Sc3InS6 (R3, no. 146), S-site As (As_S) (site 2 of 2), doped with 16.7% arsenic / DFT-LDA (remark: doubtful: the moment doesn't fit the electron count, so bands are partly filled on this k-mesh) / computed gap between filled and empty levels 0.000 eV
Pb4Se3Te (P21/m), (100) surface, 10.1 Å film / SCAN (remark: doubtful: the cells may differ in a second way, such as a distortion that only some of them made, so their differences needn't come from the stated change) / ionization energy 4.74 eV
InGaBP3 (Cm, no. 8), neutral H interstitial (H_i), vs. pure elements, 36 atoms/cell / r2SCAN meta-GGA / formation energy 0.61 eV
La2Y6Ge3Se5 (R-3m, no. 166) / PET-OMat-S (machine-learned potential) / shear modulus (Hill average) 38.51 GPa / Young's modulus (Hill average) 96.48 GPa / elastic constant C11 114.7 GPa / elastic constant C12 34.79 GPa / elastic constant C13 47.03 GPa / elastic constant C33 97.83 GPa
Ta2NbV2N5 (P3m1, no. 156) / r2SCAN+D3(BJ)-ATM / density of states within about 0.4 eV of the Fermi level 0.116 states/eV per atom
Ba2PoMnO6 (Fm-3m, no. 225) / GGA-PBEsol (remark: not the ground state; without LO-TO splitting) / highest zone-center phonon 678 cm⁻¹
ZrRhAl5 (P4/mmm, no. 123), Al-site Zn (Zn_Al) (12-fold site), doped with 10% zinc / r2SCAN meta-GGA / lattice constant a 4.170 Å / lattice constant c 6.733 Å / mean distance from the doped site to its 12 nearest neighbours 2.901 Å / change in volume per atom -0.675 %
CdAlSbTe (R3m, no. 160), Cd-site Ag (Ag_Cd), on 1 of 7 sublattice sites / MACE-MPA-0+D3(BJ) (machine-learned potential) / substitution energy 0.64 eV
Y3AgZn2 (P4/mmm, no. 123) / MS-B86bl (remark: doubtful: it includes the strain energy of another functional's geometry) / formation energy -0.39 eV per atom
MgCdTe2 (C2/m), neutral Mg-on-Cd antisite, 48-atom cell, from the pure elements / r2SCAN+SOC (remark: doubtful: it includes the strain energy of another functional's geometry) / formation energy -1.19 eV
Ag6Al (C2/m), (001) surface, 12.6 Å film / r2SCAN meta-GGA / mean distance to the nearest neighbour 2.773 Å / distance between the film's outermost nuclei 11.38 Å / shortest distance between two atoms 2.685 Å
Ta2VO6 (C2/m, no. 12), (010) surface plane, d_slab = 7.4 Å / HSE06 hybrid DFT / surface energy 1.01 J/m²
Zr3S2Se4 (C2/m, no. 12), ultrathin sheet, 2L / vdW-DF / computed smallest direct gap 0.788 eV
In2Al (C2/c, no. 15), Al-site Cd (Cd_Al), on 1 of 8 sublattice sites / BLYP (remark: doubtful: it includes the strain energy of another functional's geometry) / substitution energy -0.04 eV
MgAuCu2 (I4/mmm, no. 139) / r2SCAN meta-GGA / density of states within about 0.4 eV of the Fermi level 0.284 states/eV per atom
CsScS2 (R3m), neutral S vacancy (site 2 of 2), 28-atom cell, from the pure elements / AM05 (remark: doubtful: it includes the strain energy of another functional's geometry) / formation energy 3.95 eV